Calculated properties

Within DFT-r2SCAN, cubic InRuY4 [F-43m] is found to have a formation enthalpy of -0.4 eV/atom.
Within DFT-r2SCAN, the (201) surface plane of tetragonal SnHfSe [P4/nmm] is found to have a surface energy γ of 0.5 J m-2.
Within DFT-r2SCAN, the (211) surface plane of tetragonal Ga5Rh [I4/mcm] is found to have a work function φ of 4.3 eV.
monoclinic Ni8Gd7SbO16 [C2/m] was studied in DFT-HSE06, where its cell volume per atom equals 16 Å³/atom.
NbIn [P4/mmm] was studied in r²SCAN+rVV10, where its net magnetization equals 0.0 Bohr magnetons per atom.
Within RPBE, the (110) surface plane of tetragonal Ga2InAg3Se6 [I-4] (remark: relaxed again to a volume 10% larger than its try's) is found to have a ΔE_C (RPBE) of 4.76 eV.
Within DFT-r2SCAN, the (100) surface of FeAl [P4/mmm] is found to have a surface energy γ of 2.3 J m-2.
Within DFT-HSE06, tetragonal WMgSr2O6 is found to have a minimum vertical separation between the two lowest conduction bands near the CBM (HSE06, up to 5 eV) of 0.03 eV.